Computed values

compound; symmetry; system; functional; remark; result
tetragonal YCu2P2Te2O4; I4/mmm; -; HSE06+D3(BJ); -; calculated band gap 0.00 eV
Li7TaO6; R3; +0.75% shear strain between [0001] and [11-20]; DFT (PBEsol); -; "median energy of the optical transitions 8.467 eV; energy relative to the unstrained cell 0.119 meV/atom; shear stress 0.583 GPa"
Pb4SrTe5; R-3m; +1.6% biaxial strain in the (0001) plane, other dimensions held; DFT (PBEsol); -; "hole mass (harmonic mean over directions) 0.185 m_e; energy relative to the unstrained cell 4.865 meV/atom; mean in-plane stress, positive in tension 1.404 GPa"
tetragonal Sc-Ti-Ru-In compound ScTiRuIn; P4mm; -; DFT (PBEsol); -; formation energy -0.52 eV per atom
tetragonal PuSbTe; P4/nmm; -; HSE06 hybrid DFT; -; "density of states within about 0.2 eV of the Fermi level 0.120 states/eV per atom; spin polarisation near the Fermi level -27.96 %; largest spin moment on one atom 5.010 μB"
PbGe3SSe3; Cm; -2.25% uniaxial strain along [010]; DFT (PBEsol); -; "energy relative to the unstrained cell 2.694 meV/atom; uniaxial stress, positive in tension -1.638 GPa"
cubic Hf-Mn-Pt-Rh compound HfMnPtRh; F-43m; -; DFT (PBEsol); -; volume 15.7 Å³ per atom
tetragonal hafnium nickel zinc germanide (HfNi4Zn2Ge); P4/mmm; -; r2SCAN meta-GGA; -; volume 12.8 Å³ per atom
tetragonal Ti-Fe-In compound TiFe3In2; P4/mmm; -; PBEsol+DMFT; -; "largest lasting moment of a d shell in the paramagnet 1.815 μB; largest instantaneous moment of a d shell 2.294 μB; mass enhancement of the quasiparticles 2.728"
orthorhombic Au2CdGeS4; Pmn21; -; DFT (PBEsol); -; electron effective mass 0.43 electron masses
hexagonal Zr3PtPdNiAl3; P-6; -; DFT (PBEsol); -; density of states within about 0.4 eV of the Fermi level 0.491 states/eV per atom
Al8As3Sb5; R3m; at 2 GPa; r2SCAN meta-GGA; -; hole mass (harmonic mean over directions) 0.297 m_e
NiAgRh5; R3m; -; PET-OMat-S (machine-learned potential); -; bulk modulus 201 GPa
Cs2AuBi; Cmcm; +3% biaxial strain in the (100) plane, other dimensions held; DFT-LDA; -; calculated band gap 0.41 eV
monoclinic barium cadmium germanide (Ba3Cd4Ge2); C2/m; -; PET-MAD-S 1.6 (machine-learned potential); -; "shear modulus (Hill average) 22.18 GPa; Young's modulus (Hill average) 54.78 GPa; Poisson's ratio (Hill average) 0.235; longitudinal speed of sound in a polycrystal 3.296 km/s; transverse speed of sound in a polycrystal 1.940 km/s; elastic Debye temperature 202.6 K"
orthorhombic Zr-Tl compound Zr5Tl; Cmmm; -; AM05; doubtful: it includes the strain energy of another functional's geometry; formation energy -0.08 eV per atom